DFT results

formula & symmetry & functional & result \\
\hline
intermetallic Ho3Hg & Pnma, #62 & PBE & formation energy -0.2 eV per atom \\
BaSrAsI & P-3m1, #164 & DD-RSH-CAM with spin-orbit coupling & calculated excess of the least direct gap over the band gap by DD-RSH-CAM 0.07 eV \\